{"formula": "tetragonal scandium niobate", "sg": "P4̄m2", "case": "P = 8 GPa", "xc": "GLLB-SC", "remark": "doubtful", "mean electron effective mass [electron masses]": 0.93}
{"formula": "hexagonal GaSn₂N", "sg": "P6₃/mmc", "xc": "PET-OMAD-S (machine-learned potential)", "formation energy [eV per atom]": 0.3}
{"formula": "tetragonal Pb₂HfNbO₆", "sg": "P4/mmm", "xc": "PBEsol", "density of states within about 0.2 eV of the Fermi level [states/eV per atom]": 0.432}
{"formula": "orthorhombic IrCuF₈", "sg": "Imm2", "case": "uniaxial ε_[100] = -2.25%, ε_⊥ = 0", "xc": "PBEsol", "largest spin moment on one atom [μB]": 1.221, "energy relative to the unstrained cell [meV/atom]": 3.333, "uniaxial stress, positive in tension [GPa]": -2.686}